First-principles data

DLPNO-CCSD(T)/CBS//B3LYP-D4 plus ωB97M-V/SMD solvation gives HF2⁻ attack on Si(SiH3)3–Cl (molecular model of silicon after a halogen etch) in water with rupture of the Si–Cl bond (no additional explicit H2O molecules, 1 mol/L etchant, associative route) (remark: this method missed its lab check; the change with temperature is unreliable; rough, as its top isn't a saddle; with so few waters the barrier may be far off) a log10 of the Eyring rate per bond in s⁻¹ (80 °C, 1 mol/L of etchant) of 7.7. CCSD(T)//PBE0-D3(BJ) gives the gas-phase reaction Sr(OAc)2 → Sr(OAc) + OAc (remark: not checked against measurements; the program warned about an electronic state) a bond dissociation enthalpy at 298 K of 537.4 kJ/mol. CCSD(T)//ωB97X-D3(BJ) predicts that ZrF3(OH2)⁻ formation by electron attachment to gas-phase ZrF4(OH2) with loss of a neutral fluorine atom (remark: not checked against measurements) has a thermochemical threshold energy at 0 K of 5.96 eV. r²SCAN+rVV10 gives the band of the umbrella of CH3 bonded to N (2 modes per cell) at the reacting site after the step Si-H* + Mo(NtBu)2(NMe2)2 → Si-Mo(NtBu)2(NMe2)* + HNMe2 on H-passivated Si(100)-2×1 surface made up of H–Si–Si–H dimers (lateral cell size 1.2 nm²) (remark: the product may have lower forms) a harmonic wavenumber of the band's lowest mode of 1415 cm-1 and a harmonic wavenumber of the band's highest mode of 1440 cm-1. PBEsol gives Co in P63/mmc (tensile loading in the [2-1-13] direction, uniaxial stress state) (remark: past the first instability in PBEsol) a distance between the Co-Co neighbours that the load stretches most (at 8.8% tensile strain) of 2.648 Å, a distance between the Co-Co neighbours that the load stretches most (at 10% tensile strain) of 2.682 Å, a distance between the Co-Co neighbours that the load stretches most (at 10.6% tensile strain) of 2.701 Å, a distance between the Co-Co neighbours that the load stretches most (at 11.2% tensile strain) of 2.720 Å, a distance between the Co-Co neighbours that the load stretches most (at 11.9% tensile strain) of 2.740 Å and a distance between the Co-Co neighbours that the load stretches most (at 12.5% tensile strain) of 2.763 Å. r²SCAN on HSE06 geometries predicts that O on As's site next to Sn on Ga's site in zinc-blende GaAs in F-43m (charge +1, spin 1/2, about C3v symmetry, nucleus: Ga with 4 As at 2.44 to 2.47 Å, 4.15 Å from the atom with the most spin, mean of 3 alike) (remark: this charge is never the stable one; the isotropic part lacks core polarization; in a test radical the isotropic part was over 25% off the all-electron value) has an isotropic ⁶⁹Ga hyperfine coupling a of 23.3 MHz and an axial ⁶⁹Ga hyperfine coupling b (A∥ = a + 2b) of 6.82 MHz. LAK on r²SCAN geometries gives a Ga atom (bonded to 4 O at 1.83 to 1.91 Å) (the 2nd highest in coupling of 3 such) in a-In–Ga–Zn–O with cation ratio In:Ga:Zn = 1:4:1 (no defects, quench #8) (remark: such values missed their lab check; a learned potential made the glass) a quadrupole coupling C_Q of ⁷¹Ga of 10.7 MHz. transition-state theory on RPBE with r²SCAN+rVV10's prefactor gives a single Ti adatom on bare W-terminated WC(0001) (remark: the same calculation in r2SCAN+rVV10 missed its lab check on barriers; only a scale, as the barrier is under 3 kT) a rate per path of hopping in the easiest direction (250 °C) of 1.2e+11 s⁻¹ and a rate per path of hopping in the easiest direction (400 °C) of 2.3e+11 s⁻¹. PBEsol gives anti-site disordering in OsAl in Pm-3m (chemical long-range order 0.75 (1 ordered, 0 random), spin-polarized from a ferromagnetic start) (remark: relaxed without spin) a typical distance from Al to the nearest Al of 2.71 Å, a typical distance from Al to the nearest Os of 2.55 Å and a typical distance from Os to the nearest Os of 2.67 Å. r2SCAN predicts that PtAl2 in Fm-3m (CaF2 structure, [100] tensile test at a constant negative hydrostatic pressure of magnitude 2 GPa, other stresses relaxed, stress and strain zeroed at that pressure) (remark: past the first instability in r2SCAN) has a volume change (at 40% tensile strain) of 12.2 %, a volume change (at 42.5% tensile strain) of 13.5 %, a volume change (at 45% tensile strain) of 14.8 %, a volume change (at 47.5% tensile strain) of 16.2 %, a volume change (at 50% tensile strain) of 17.5 % and a volume change (at 52.5% tensile strain) of 18.9 %. r²SCAN + Landauer transport predicts that Ag solute at the bcc Mo Σ17(530)[001] STGB (solute in place of Mo, solute density per area 1.15 nm⁻²) (remark: this method missed its lab check on pure metals' clean boundaries; may not be converged) has a specific resistance added to the clean boundary's of -0.003 fΩ m², a specific resistance of 0.858 fΩ m², a mean electron reflection probability of 50.7 % and a Landauer conductance per area of 0.5906 ×10¹⁵ S/m². LAK ΔSCF on r²SCAN geometries predicts that a Zn atom (neighbours O at 1.98, 1.98 and 2.05 Å; H at 1.63 Å; nearest metal In at 3.16 Å; 1.63 Å from the defect) at an O vacancy holding two H (charge +2; as one H on metal and a hydroxyl; the missing O was bonded to 2 In and 1 Zn; nearest metals Zn at 1.9 Å, In at 2.3 Å, In at 2.5 Å, Zn at 2.7 Å and In at 3.4 Å) in amorphous indium zinc oxide with an atomic In:Zn ratio of 5:1 (remark: not checked against measurements; a learned potential made the glass; without the cell's charged background, about 0.2 eV higher per unit of positive charge) has a core-level Zn 2p binding-energy shift (relative to its element's mean in the defect-free film) of 0.37 eV. r2SCAN gives an O atom (bonded to 3 Ga; 2.77 Å from the defect) at an O vacancy holding one H (charge -1; as H on metal; the missing O was bonded to 3 Ga; nearest metals Ga at 1.5 Å, Ga at 1.7 Å, Ga at 2.1 Å, Zn at 3.6 Å and Ga at 3.6 Å) in amorphous Ga-Zn oxide (Ga:Zn = 2:1) (remark: such values missed their lab check; a learned potential made the glass; metals trap two of the electrons) a quadrupole coupling C_Q of ¹⁷O of 6.86 MHz and a field-gradient asymmetry η of 0.04. r2SCAN gives Ta_Hf–H_i in HfO2 in Pca21 (global-minimum configuration found for each charge state) (remark: not checked against measurements) a lowest principal value of the elastic dipole (positive if it expands the crystal) (charge 0) of -4.0 eV, a middle principal value of the elastic dipole (positive if it expands the crystal) (charge 0) of -0.7 eV and a highest principal value of the elastic dipole (positive if it expands the crystal) (charge 0) of 1.4 eV. HSE06 on r²SCAN geometries predicts that an O atom (bonded to 1 In and 2 Ga; 3.38 Å from the defect) at an O vacancy with one H 2.1 Å away (charge -1; as H on metal; the missing O was bonded to 1 Ga and 3 Zn; the metals nearest to the vacant site are Ga at 1.7 Å, Zn at 1.8 Å, Zn at 2.0 Å, Zn at 2.6 Å and Zn at 2.7 Å) in non-crystalline InGaZnO4 formed by cooling at 270 kelvin per picosecond (remark: such values missed their lab check; a learned potential made the glass; it may ionize in a larger cell; metals trap two of the electrons, and in HSE06 such forms are almost never as stable as charge +1; includes a lasting rearrangement of the glass) has a quadrupole coupling C_Q of ¹⁷O of 5.29 MHz. r²SCAN+rVV10 gives the band of the symmetric C-H stretch of CH3 bonded to Si (2 modes per cell) at the reacting site after the step O-H* + SiMe3(OMe) → O-SiMe2(OMe)* + CH4 on amorphous SiO2 with 4.1 OH per nm² (1.5 nm² cell) (remark: such values missed their lab check in r2SCAN+rVV10; one small patch, and a learned potential made the glass; the product may have lower forms) a harmonic wavenumber (intensity-weighted mean) of 3027 cm-1, an anharmonic wavenumber (Morse estimate) of 2901 cm-1 and a harmonic wavenumber with D in place of H of 2176 cm-1. r²SCAN+rVV10 on rev-vdW-DF2 geometries predicts that an ordered monolayer of the carboxylic acid C13H23F3O2 (R-COOH → RCOO* + H*, R = 12,12,12-trifluorododecyl, H* on a surface anion) on bare rutile TiO2(110) (3.92 molecules per nm², 3 per cell) (remark: not checked against measurements; sensitive to the slab's thickness; not every molecule is bonded to the surface; protons moved, so the layer isn't quite the equation's product) has a reaction energy per molecule (from the uncoated surface and the gas, negative if favourable) of -2.55 eV. r²SCAN-D4/SMD//B3LYP-D4 predicts that HF(aq) cleavage of Si-O in Si(CH2CH2CF3)(OH)2-OSiH3, a model cluster for a low-k film or a monolayer of silane (explicit solvation by 3 further H2O, 1 mol dm⁻³ etchant, by an associative mechanism) (remark: this method missed its lab check; in ωB97M-V/SMD it lies below a neighboring minimum, so is no barrier from that side) has a Gibbs energy of the second transition state relative to the separated reactants (H transfer, 25 °C) of 45.5 kJ/mol and a Gibbs energy of the third transition state relative to the separated reactants (Si-O breaks, 25 °C) of 51.1 kJ/mol. r2SCAN gives a Zn atom (bonded to 5 O; 3.57 Å from the defect) at an O vacancy holding one H (charge +1; as H on metal; the missing O was bonded to 3 In and 1 Zn; nearest metals Zn at 2.0 Å, In at 2.3 Å, In at 2.4 Å, In at 2.8 Å and In at 2.8 Å) in amorphous In-Ga-Zn oxide (In:Ga:Zn = 5:1:6) (remark: not checked against measurements; a learned potential made the glass; without the cell's charged background, about 0.2 eV higher per unit of positive charge; with the core hole its sign may differ) an initial-state Zn 1s binding-energy shift (relative to its element's mean in the defect-free film) of 0.07 eV and an initial-state Zn 1s binding-energy shift (relative to the same atom without the defect) of -0.06 eV. DD-r²SCAN predicts that Ir on Al's site in wurtzite AlN in P63mc (net spin 1 μB at charge -3 and 0 μB at charge -4) (remark: an unsure charge correction) has a mass-weighted displacement ΔQ between the charge states (-3/-4) of 4.17 amu^½ Å and a largest displacement of an atom between the charge states (-3/-4) of 0.26 Å. HSE06 on r²SCAN geometries gives a Ga atom (bonded to 4 O; 3.59 Å from the defect) at an O vacancy (charge +2; the missing O was bonded to 3 Ga; nearest metals Ga at 2.4 Å, Ga at 2.7 Å, Ga at 2.8 Å, Ga at 3.0 Å and Ga at 3.0 Å) in amorphous Ga2O3 (remark: such values missed their lab check; a learned potential made the glass) a quadrupole coupling C_Q of ⁷¹Ga of -6.4 MHz. r2SCAN gives an O atom (bonded to 4 In; 3.31 Å from the defect) at interstitial H (charge -1; as a hydroxyl; nearest metals Ga at 2.3 Å, Ga at 2.4 Å, In at 2.8 Å, In at 3.0 Å and In at 3.1 Å) in amorphous indium gallium oxide with an atomic In:Ga ratio of 3:1 (remark: such values missed their lab check; a learned potential made the glass; it may ionize in a larger cell; metals trap two of the electrons, and in HSE06 such forms are almost never as stable as charge +1) a quadrupole coupling C_Q of ¹⁷O of -2.19 MHz and a field-gradient asymmetry η of 0.71. HSE06 gives a Li_Ti center in Pb2ZrTiO6 in R3m (remark: this charge state isn't settled) a distance from the Li atom to its nearest neighbour, O (charge +2) of 1.93 Å, a displacement of the Li atom from the lattice site (charge +2) of 0.37 Å, a distance from the Li atom to its nearest neighbour, O (charge -3) of 2.01 Å and a displacement of the Li atom from the lattice site (charge -3) of 0.05 Å. TASK gives near-interfacial nitrogen vacancy in the Al2O3/Al0.25Ga0.75N(0001) system (0.9 Å into the Al0.25Ga0.75N from interface 2 (N-face (000-1) Al0.25Ga0.75N against Al2O3), site bonded to 1 Al + 3 Ga) (remark: one site in one model; a metastable level in HSE06; the defect moves or rebonds away from this site; includes a wider rearrangement of the stack; not converged with the cell's size; the same calculation in HSE06 missed its lab check) a transition level above valence band of Al0.25Ga0.75N (+3/+2) of 0.51 eV. r²SCAN+rVV10 gives Ge(110), with one H on each top Ge atom, after adsorbing 0.7 HCl per nm² (1.36 nm² cell) (remark: a rebuilt layer, which a real surface needn't reach) a mean Bader charge before the modification (surface Ge bonded to 1 Cl of the added atoms) of 0.31 e, a mean Bader charge after the modification (surface Ge bonded to 1 Cl of the added atoms) of 0.43 e, a mean length of the intact back bonds to Ge before the modification (surface Ge bonded to 1 Cl of the added atoms) of 2.433 Å and a mean length of the intact back bonds to Ge after the modification (surface Ge bonded to 1 Cl of the added atoms) of 2.431 Å. DD-PBE0 on HSE06 geometries predicts that W_Hf–V_O in HfZrO4 in Pc (polar orthorhombic phase, Hf and Zr in alternate (001) planes, charge -1, spin 1/2, on the O site with 1 Hf and 2 Zr at a mean 2.11 Å, about C1 symmetry, nucleus: Zr with 6 O at 2.15 to 2.40 Å and 1 W at 2.81 Å, 2.81 Å from the atom with the most spin) (remark: not checked against measurements; this charge is never the stable one; the ground state is unsure) has a quadrupole coupling eQVzz/h of ⁹¹Zr of -47.9 MHz. CCSD(T)//ωB97X-D3(BJ) gives the gas-phase dissociative electron attachment e⁻ + InCl(NEt2) → In(NEt2)⁻ + Cl (remark: not checked against measurements) a thermochemical threshold energy at 0 K of 2.21 eV. PBEsol (partly with r²SCAN force constants) + T-matrix and Boltzmann transport predicts that a C_In center in zinc-blende InP in F-43m (1×10²⁰ cm⁻³ defects in the -1 charge state, C displaced from the lattice site on relaxation, without phonon–carrier scattering) (remark: the same calculation in r2SCAN missed its lab check on dopants that give free carriers; the defect's scattering is probably a little low; rough, as its electronic state depends on the k-points; the force constants are rough) has a mean phonon-defect scattering rate (0.5 THz) of 0.19 ns⁻¹, a mean phonon-defect scattering rate (1 THz) of 5.5 ns⁻¹, a mean phonon-defect scattering rate (1.5 THz) of 76 ns⁻¹, a mean phonon-defect scattering rate (2 THz) of 86 ns⁻¹ and a mean phonon-defect scattering rate (3 THz) of 310 ns⁻¹. rev-vdW-DF2 predicts that CH3 adsorbed on Al-terminated Ni2Al3(10-11) (remark: this method missed its lab check on binding energies) has a harmonic free energy of adsorption at 10 Pa (200 °C) of -1.46 eV, a harmonic free energy of adsorption at 10 Pa (300 °C) of -1.23 eV and a harmonic free energy of adsorption at 10 Pa (400 °C) of -1.01 eV. PBEsol ΔSCF on HSE06 geometries predicts that an O atom (bonded to 2 Si at 1.61 to 1.65 Å with an angle of 143°; 4.2 Å from the defect's centre; 0.6 Å into the amorphous SiO2 from the Si0.75Ge0.25/SiO2 interface at the channel's upper face) at a Si vacancy with added H (charge -1; 2.6 Å into the Si0.75Ge0.25 from the Si0.75Ge0.25/SiO2 interface at the channel's upper face) in a stack of HfO2/SiO2 on Si0.75Ge0.25(001) strained to Si (remark: atoms' shifts narrowly missed their lab check; one small model of the interface; the alloy is an ordered stand-in) has a core-level O 1s binding-energy shift (relative to the mean line inside the amorphous SiO2 on the channel's upper face without the defect) of -0.82 eV, an initial-state part of the O 1s shift (relative to the mean line inside the amorphous SiO2 on the channel's upper face without the defect) of -0.26 eV and a final-state (screening) part of the O 1s shift (relative to the mean line inside the amorphous SiO2 on the channel's upper face without the defect) of -0.56 eV. rev-vdW-DF2 on r²SCAN+rVV10 geometries gives the reaction S-S + H2 → S-H + H-S of one molecule with one S-S bond in GeS2 (amorphous) (mean from a sample of 2 typical bonds) (remark: barely checked against measurements; a learned potential made the glass; probably about 0.2 eV too low, to judge by coupled cluster on molecules; many such bonds gave no path; at some sites it includes a lasting rearrangement of the glass) a transition-state energy (relative to the free gas and the empty glass) of 1.93 eV. PBEsol predicts that an α-In2Se3-structured Ga2Se3 single layer (at -2% biaxial strain, in a form with both metals fourfold, on the polar form's lattice) (remark: not checked against measurements; the gap closes away from the polar form, so it's sensitive to the k-mesh) has an energy relative to the polar form of 101.56 meV per 5-atom cell.